Computed values

* gaseous triethoxyarsine (As(OEt)3), As atom (bonded to 3 O), isolated gas-phase molecule: HSE06 ΔSCF on r2SCAN+rVV10 geometries (remark: its lab check passed, but lacked some of these elements; its calibration, in a metal, may not carry over) As 3d5/2 core-electron binding energy (CEBE) relative to vacuum after calibration to a single measured line 49.63 eV
* clean Rh(111), As atom (bonded to 3 Rh of the surface) of reacted AsH3 (split into As (on Rh) and 3 × H (on Rh)), 1.01 nm⁻² coverage: PBEsol ΔSCF on r2SCAN+rVV10 geometries (remark: its lab check passed, but had no case like this; its calibration, in a metal, may not carry over; other products may be lower) EB(As 3d5/2) (EF = 0, calibrated to one experimental line) 40.64 eV
* hydroxylated monoclinic HfO2(-111), with 2.3 terminal OH and 2.3 bridging OH per nm², As atom (bonded to 3 H, and to Hf of the surface) of intact adsorbed AsH3, coverage 0.76 per nm²: r2SCAN ΔSCF on r2SCAN+rVV10 geometries (remark: its lab check passed, but had no case like this; its calibration, in a metal, may not carry over) As 3d5/2 XPS peak position on a binding-energy scale zeroed at the adsorbate-free surface's vacuum level and calibrated with one measured line 48.15 eV
* clean Ir(111), As atom (bonded to 3 Ir of the surface) of reacted AsH3 (split into As (on Ir) and 3 × H (on Ir)), 0.98 nm⁻² coverage: PBEsol ΔSCF on r2SCAN+rVV10 geometries (remark: its lab check passed, but had no case like this; its calibration, in a metal, may not carry over; other products may be lower) EB(As 3d5/2) (EF = 0, calibrated to one experimental line) 40.80 eV
* clean GaAs(110), surface As atom (bonded to 3 Ga, and to Si of the adsorbate; 0.2 Å below the adsorbate-free surface's top heavy atom) beside the adsorbed product of the step SiMe3(NMe2) → SiMe3* + NMe2*, 0.74 nm⁻² coverage: PBEsol ΔSCF on r2SCAN+rVV10 geometries (remark: its lab check passed, but had no case like this; its calibration, in a metal, may not carry over; the product may have lower forms) As 3d5/2 XPS peak position on a binding-energy scale zeroed at the adsorbate-free surface's vacuum level and calibrated with one measured line 45.94 eV
* clean NiAl(110), As atom (in AsH; bonded to H, and to 2 Ni and 2 Al of the surface) of reacted AsH3 (split into AsH (on Al and Ni) and 2 × H (on Ni)), 1.08 nm⁻² coverage: PBEsol ΔSCF on r2SCAN+rVV10 geometries (remark: its lab check passed, but had no case like this; its calibration, in a metal, may not carry over; other products may be lower) EB(As 3d5/2) (EF = 0, calibrated to one experimental line) 41.07 eV
* gaseous arsine (AsH3), As atom (bonded to 3 H), isolated gas-phase molecule: RPBE ΔSCF on r2SCAN+rVV10 geometries (remark: its lab check passed, but lacked some of these elements; its calibration, in a metal, may not carry over) As 3d5/2 core-electron binding energy (CEBE) relative to vacuum after calibration to a single measured line 48.92 eV
* p(2×2) asymmetric-dimer reconstruction of clean Si(100), As atom (bonded to 3 H, and to Si of the surface) of intact adsorbed AsH3, 0.85 nm⁻² coverage: PBEsol ΔSCF on r2SCAN+rVV10 geometries (remark: its lab check passed, but had no case like this; its calibration, in a metal, may not carry over; at best metastable, as a reacted form is lower) As 3d5/2 XPS peak position on a binding-energy scale zeroed at the adsorbate-free surface's vacuum level and calibrated with one measured line 48.43 eV